DFT results

According to PBEsol on r²SCAN+rVV10 geometries, B1 MgO in which 2 Mg atoms are replaced by Li and 2 O atoms by F, in 16 formula units (lowest arrangement found, stress-free, space group Fmmm, pseudocubic axes a ≤ b ≤ c) (remark: not checked against measurements) has an average fluorine Born charge along a of -1.44 e, a mean fluorine dynamical effective charge along the b axis of -1.25 e, an avg. F Born effective charge (BEC, cc component) of -1.25 e, an average oxygen Born charge along a of -1.89 e, a mean oxygen dynamical effective charge along the b axis of -1.92 e and an avg. O Born effective charge (BEC, cc component) of -1.92 e.